DFT results

| compound | symmetry | functional | surface energy [J m⁻²] |
|---|---|---|---|
| WAl2C3(010) surface | Cmc2_1, orthorhombic | r²SCAN | 2.1 |
| HfTiW4(311) surface | F-43m, cubic | r²SCAN | 3.2 |